First-principles data

1. Ge₂As₂Te₅ [P-3m1], under uniaxial strain of +0.5% in the [0001] direction: r²SCAN+rVV10 lattice constant a 4.111 Å, lattice constant c 16.96 Å, density 6.240 g/cm³, mean distance to the nearest neighbour 2.888 Å, shortest distance from As to its first shell of neighbours 2.830 Å, longest distance from As to its first shell of neighbours 3.018 Å [observed: unstrained Ge2As2Te5 (trigonal, P-3m1): a = 4.084, c = 17.01 Å, density 6.3 g/cm³ (X-ray density)]
2. Mo₃NbHf₂ [R-3m]: DFT-r2SCAN lattice constant a 5.351 Å, lattice constant c 13.33 Å, density 11.12 g/cm³, mean distance to the nearest neighbour 2.836 Å, shortest distance from Nb to its first shell of neighbours 2.706 Å, longest distance from Nb to its first shell of neighbours 2.706 Å